Within PBEsol+U, SrAl2TiO6 (R32, No. 155) is found to have a calculated band gap E_g of 1.94 eV. Within PET-MAD-S 1.6 (machine-learned potential), InLi3H8N4 (I-4) (remark: without LO-TO splitting) is found to have a highest-frequency Γ mode without LO–TO splitting of 3495 cm^-1.